Within DFT-r2SCAN, BeGeP2(1 2 0) surface [Pna2_1] is found to have an ionization energy of 5.3 eV.
Within DFT-r2SCAN, Cd2InAsS2(1 0 0) surface [Cmc2_1] is found to have an ionization energy of 5.7 eV.
Within DFT-r2SCAN, Ba3Sr2Ge2N6(0 0 1) surface [C2/m] is found to have an ionization energy of 1.4 eV.
The (0001) surface of Cu2SiC2O2F6 [P-3] was studied in r²SCAN+U+rVV10, where its ionization energy equals 6.8 eV.
The (010) surface of Cs2PdP2 [Cmcm] was studied in r²SCAN+rVV10, where its ionization energy equals 1.6 eV.
The (100) surface of PtAs2 [Pa-3] was studied in DFT-r2SCAN, where its ionization energy equals 5.3 eV.
Bi2OF4(0 1 0) surface [P-1] was studied in r²SCAN+rVV10, where its ionization energy equals 7.5 eV.
The (1 2 1) facet of platinum sulfide PtS [P4_2/m] was studied in DFT-r2SCAN, where its ionization energy equals 5.6 eV.